Computed values

Within r²SCAN+rVV10, Rb2BaUSe4 (P2/m) is found to have a saturation magnetic polarisation Js of 0.085 T.
Ba7Al4Bi9 (Pmmn) was studied in r²SCAN+rVV10, where its shortest Al–Bi bond length equals 2.68 Å and its shortest Ba–Bi bond length equals 3.37 Å.
Within DFT-r2SCAN, Ag5Zn6Al (Immm) is found to have a shortest Ag–Zn bond length of 2.73 Å and a shortest Zn–Al bond length of 2.75 Å.
Within r²SCAN+U+rVV10 shifted to the HSE06 gap, BaMnSn2F8 (P-1) is found to have a direct absorption onset at α = 1 μm⁻¹ of 4.74 eV, a calculated blueshift of the absorption onset from the bandgap of 0.21 eV, a direct absorption onset at α = 10 μm⁻¹ of 5.02 eV, a direct optical absorption coefficient α at λ = 589 nm of 0.00 per μm and a theoretical maximum power conversion efficiency of a 0.5 μm thick solar cell from direct absorption of 0.0 %.